Simulation summary

## Al0.75Sc0.25N (wurtzite), Y content 12.5% of cation sites, stress-free, one quasi-random Al30Sc12Y6N48 cell, single domain
LDA results
remark: not checked against measurements
e33: 2.87 C m⁻²
e31: -0.83 C m⁻²
e15: -0.30 C m⁻²
substrate-clamped piezoelectric coefficient (e31,f): -2.86 C m⁻²

## NFCl⁺ formation from gas-phase NFCl2 (e⁻ + NFCl2 → NFCl⁺ + Cl + 2e⁻)
PBE0-D3(BJ)//ωB97X-D3(BJ) results
remark: not checked against measurements
reaction threshold energy from thermochemistry at 0 K: 12.21 eV

## amorphous indium gallium oxide with an atomic In:Ga ratio of 2:1, Ga atom (bonded to 4 O; 3.05 Å from the defect) at an O vacancy holding one H (charge +1; as H on metal; the missing O was bonded to 1 In and 2 Ga; nearest metals Ga at 2.1 Å, Ga at 2.5 Å, In at 3.1 Å, Ga at 3.2 Å and Ga at 3.6 Å)
r2SCAN results
remark: such values missed their lab check; a learned potential made the glass
nuclear quadrupole coupling constant C_Q of ⁷¹Ga: -7.5 MHz
EFG asymmetry parameter η: 0.56

## the reaction Si2H6* → 2 SiH3* on Si-terminated IrSi(011) (axes b < a < c)
r²SCAN+rVV10//rev-vdW-DF2 results
remark: not checked against measurements
Δ_rE for separately adsorbed species: -2.95 eV